DFT results

crystal, system, theory, remark, result
an isolated pair of neutral Kr and La atoms, "lowest electronic state found, relative to the separate atoms", scalar-relativistic LDA, not checked against measurements, energy relative to the separated atoms at R = 2.4 Å 1.257 eV; energy relative to the separated atoms at R = 2.6 Å 0.404 eV; energy relative to the separated atoms at R = 2.8 Å 0.051 eV; energy relative to the separated atoms at R = 3 Å -0.071 eV; energy relative to the separated atoms at R = 3.25 Å -0.098 eV; energy relative to the separated atoms at R = 3.5 Å -0.089 eV
amorphous 5:1:6 indium-gallium-zinc oxide, "In atom (with a share of the trapped electrons; neighbours O at 2.14, 2.17 and 2.18 Å; nearest metal In at 3.07 Å; 1.49 Å from the defect) at an O vacancy (charge 0; the missing O was bonded to 4 In; nearest metals In at 1.5 Å, In at 2.1 Å, In at 2.2 Å, In at 2.6 Å and Zn at 3.7 Å)", r2SCAN, "such values missed their lab check, which had only other elements; a learned potential made the glass; the sign means little, as η is near 1", C_Q(¹¹⁵In) -328 MHz; electric field gradient asymmetry parameter 0.92
amorphous Si3N4 functionalized with fluorine at 4.3 atoms/nm² and NH at 4.3 groups/nm², "reaction N-H* + HfCl4 → N-HfCl3* + HCl, simulation cell cross-section 1.16 nm²", ωB97M-V//r2SCAN+rVV10, r2SCAN+rVV10 missed its lab check on barriers; its edge-sharing tetrahedra may be unusually reactive; one patch of a glass that a learned potential made; the slab has a lower form, reaction barrier from the adsorbed state 1.35 eV; ΔETS (vs. separated reactants) 0.27 eV
amorphous In-Ga mixed oxide with a molar In-to-Ga ratio of 1:5, "O atom (bonded to 1 In and 2 Ga; 2.14 Å from the defect) at an O vacancy (charge +2; the missing O was bonded to 3 Ga; nearest metals Ga at 2.0 Å, Ga at 2.1 Å, Ga at 2.5 Å, In at 3.0 Å and Ga at 3.3 Å)", r2SCAN, such values missed their lab check; a learned potential made the glass, ¹⁷O C_Q 5.76 MHz; electric field gradient asymmetry parameter 0.57